Calculated properties

| Formula | Symmetry | Case | Functional | Remark | Result | lab value |
|---|---|---|---|---|---|---|
| LuNa2GaS4 | I-4 | lattice fixed to that of LuAg2GaS4 | DD-RSH-CAM | - | calculated direct gap E_g,dir 5.254 eV | - |
| Ge3Bi2Se2Te4 | R3m | - | rVV10 | without LO-TO splitting | highest-frequency Γ mode without LO–TO splitting 177 cm^-1 | - |
| C54 TiGe2 | Fddd | +1% biaxial strain in the (001) plane | r2SCAN meta-GGA | - | calculated band gap 0.00 eV | unstrained TiGe2 (Fddd): band gap 0 eV (metallic, no gap) |
| ordered CoPSe0.25S0.75 | R3 | - | r2SCAN meta-GGA | - | hole conductivity effective mass (directional harmonic mean) 0.469 m₀; highest Γ-point phonon frequency of the simulation cell 470.1 cm^-1; mixing enthalpy with respect to P213 CoPS and P213 CoPSe 11.39 meV atom⁻¹ | - |
| CoSn2I6 | C2/m | - | r2SCAN meta-GGA | - | hole conductivity effective mass (directional harmonic mean) 0.450 m₀; largest on-site spin moment 2.534 μB | - |
| TiCuAl3 | P3m1 | - | HSE06 hybrid DFT | - | calculated band gap 0.00 eV | - |
| HfNbTi2C4 | P2/m | - | GGA-PBEsol | - | bulk resistivity at room temperature 16.2 micro-ohm cm | - |
| NbPt | Pmma | - | r2SCAN meta-GGA | - | calculated density 14.74 g/cm^3; ⟨d_NN⟩ 2.789 Å; cell parameter a 4.625 Å; unit-cell edge length b 2.789 Å; lattice parameter c 5.031 Å; ⟨d⟩ from the Nb site to its 12 NNs 2.845 Å | - |
| InNi2Si2 | I4/mmm | - | r2SCAN meta-GGA | - | ΔE_f -0.13 eV per atom | - |
| CaAu2GeS2Se2 | C2 | - | r2SCAN+D3(BJ) | - | hole conductivity effective mass (directional harmonic mean) 0.658 m₀ | - |
| Pb2Sb2STe4 | R3m | - | r2SCAN+rVV10 | - | ΔE_f -0.28 eV per atom | - |
| 2H delafossite YCuO2 | - | +0.5% isotropic strain within the (0001) plane | TM | - | strain energy 0.246 meV atom⁻¹; mean biaxial stress (tension positive) 0.880 GPa | - |
| BaPb2V6O18 | C2 | shear strain of +1.5% between the [001] and [010] directions | HISS | - | calculated direct gap E_g,dir 4.759 eV; strain energy 0.206 meV atom⁻¹; shear component of the stress tensor 0.307 GPa | - |
| WCo2 | Fd-3m | - | DFT-LDA | - | magnetic moment 0.00 μ_B/atom | - |
| MgPd3Au2 | P-3m1 | - | r2SCAN meta-GGA | - | ΔE_f -0.39 eV per atom | - |
| NbTe2Br2 | P-1 | - | r2SCAN+D3(BJ)-ATM | - | hole conductivity effective mass (directional harmonic mean) 1.553 m₀ | - |